Calculations on the point defect Bi(Nb) (site 3 of 3) in Nb7BaO9 (P4/mmm) (on 1 of 14 sublattice sites) with r2SCAN-L yield a density of electronic states g(E) within roughly 0.4 eV on either side of the Fermi level of 0.281 states/eV per atom.